Task: estimate the optB86b-vdW result for tin monophosphide (SnP) in P63/mmc, no. 194.
Answer: theoretical energy gap 0.00 eV

Task: estimate the HSEsol result for Li3LaO3 in R-3, no. 148.
Answer: theoretical energy gap 5.85 eV